Calculated properties

formula  case  method  remark  result
H-terminated Si(001)-(2×1) except at the reaction site  reaction SiH3CH3(g) → SiH2CH3* + H* (dissociative adsorption) at the two atoms of one dimer (bare Si and bare Si), A = 2.36 nm² per surface cell  transition-state theory on RPBE//r2SCAN+rVV10  r2SCAN+rVV10 missed its lab check on barriers  log10 r (r in s⁻¹ per free site), from the gas phase at 1 Torr and 400 °C -1.4; log10 r (r in s⁻¹ per free site), from the gas phase at 1 Torr and 600 °C -0.7; log10 r (r in s⁻¹ per free site), from the gas phase at 1 Torr and 800 °C -0.2; log10 r (r in s⁻¹ per free site), from the gas phase at 1 Torr and 1000 °C 0.2
the reaction cyclo[C(CH2CH3)(SiI)CHCHCHCH]* → cyclo[C(CH2CH3)(Si)CHCHCHCH]* + I* on Si-terminated NiSi2(111)  -  r2SCAN+rVV10//rev-vdW-DF2  not checked against measurements  ΔE_rxn (species adsorbed separately) -0.03 eV
the gas-phase dissociation NbO(NH2)2 → NbO(NH2) + NH2  -  ωB97M-V//ωB97X-D3(BJ)  not checked against measurements  BDE at 0 K 4.53 eV
a-InGaZnO (In:Ga:Zn = 3:1:2)  Ga atom (bonded to 4 O; 3.02 Å from the defect) at an O vacancy (charge 0; the missing O was bonded to 1 In, 1 Ga and 2 Zn; nearest metals In at 1.4 Å, Zn at 1.8 Å, Zn at 2.6 Å, Ga at 3.0 Å and Ga at 3.6 Å)  r2SCAN  such values missed their lab check; a learned potential made the glass  nuclear quadrupole coupling constant C_Q of ⁷¹Ga -17.7 MHz; asymmetry ηQ of the quadrupole coupling tensor 0.47
a single Cu adatom on W(110) under 1.5% of biaxial tension  -  transition-state theory on RPBE with r2SCAN+rVV10's prefactor  not checked against measurements  jump rate per path along the easiest diffusion direction at 25 °C 2.5e+07 s⁻¹; jump rate per path along the easiest diffusion direction at 100 °C 2.1e+08 s⁻¹; jump rate per path along the easiest diffusion direction at 250 °C 2.2e+09 s⁻¹; jump rate per path along the easiest diffusion direction at 400 °C 8.3e+09 s⁻¹
a-InGaZnO (In:Ga:Zn = 1:4:1)  In atom (neighbours O at 2.13, 2.17, 2.20, 2.23, 2.29 and 2.44 Å; nearest metal Ga at 3.29 Å; 5.29 Å from the defect) at an O vacancy (charge +1; the missing O was bonded to 3 Ga; nearest metals Ga at 1.7 Å, Ga at 2.1 Å, Ga at 2.4 Å, Ga at 3.4 Å and In at 3.6 Å)  HSE06 on r2SCAN geometries  not checked against measurements; a learned potential made the glass; this method's Ga and In couplings were 30 to 70% too small in two measured radicals; the isotropic part lacks core polarization; this form is never the stable one in HSE06  isotropic hyperfine parameter a for In-115 57.2 MHz; smallest-magnitude eigenvalue of the In-115 hyperfine matrix 55.1 MHz; ¹¹⁵In hyperfine coupling tensor principal component (intermediate in magnitude) 55.2 MHz; ¹¹⁵In hyperfine interaction along the principal axis of strongest coupling 61.4 MHz
decomposition of the NO adsorbate to N and O adatoms on mixed Ni/Si-terminated NiSi(111)  -  harmonic transition-state theory on RPBE//rev-vdW-DF2  -  log10(k1/s⁻¹), forward step, T = 200 °C 11.6; log10(k1/s⁻¹), forward step, T = 300 °C 11.9; log10(k1/s⁻¹), forward step, T = 400 °C 12.1; log10 of the reverse rate constant in s⁻¹ at 300 °C, per site at unit coverages -10.7
germanium incorporated at one Al lattice site 2.3 Å beneath the Al-terminated (001) surface of CuAl2 (θ)  -  RPBE on rescaled rev-vdW-DF2 geometries  the same calculation in rev-vdW-DF2 missed its lab check on pure metals  substitutional formation energy E_form (Ge supplied by solid germanium, Al removed to solid aluminum) 0.54 eV
the gas-phase reaction SnMe3(OiPr) → SnMe3(OH) + propene  -  ωB97M(2)//PBE0-D3(BJ)  not checked against measurements  enthalpy of activation at 298 K (one step) 255.9 kJ/mol
Bi segregated at the Σ5 (210)[001] symmetric tilt grain boundary in fcc Cu  1 solute atom per 0.86 nm²  RPBE  only its sign in r2SCAN was checked against measurements  change in Griffith work of interfacial separation per solute atom (Rice-Wang, negative if embrittling), solute kept at the site where cleavage finds it -1.53 eV
process Si(SiCl3)Cl2(g) + e⁻ → Si(SiCl3)Cl(g) + Cl⁺(g) + 2e⁻  -  CCSD(T)//ωB97X-D3(BJ)  not checked against measurements  minimum energy thermochemically required for the reaction at 0 K 16.28 eV
amorphous InGaZnO4  O atom (bonded to 2 In, 1 Ga and 1 Zn; 2.93 Å from the defect) at an O vacancy holding two H (charge 0; as two H on metals; the missing O was bonded to 2 In and 1 Zn; nearest metals In at 2.0 Å, In at 2.4 Å, Zn at 3.2 Å, Ga at 3.3 Å and Ga at 3.6 Å)  r2SCAN  such values missed their lab check; a learned potential made the glass  NQCC C_Q for ¹⁷O 3.52 MHz; asymmetry ηQ of the quadrupole coupling tensor 0.24